Calculated properties

With HSE06 ΔSCF on r²SCAN+rVV10 geometries, we obtain for a Cl atom (bonded to Ta, and to Hf of the surface) of intact adsorbed TaCl5 on OH-terminated amorphous HfO$_{2}$ (6.7 OH nm⁻²) (coverage 0.84 per nm²) (remark: not checked against measurements; one small patch, and a learned potential made the glass; a bond of the surface opens) a core-level Cl 2p3/2 binding-energy shift (relative to Cl bonded to Ta in gaseous TaCl5, a mean over 5 such atoms) of -2.62 eV.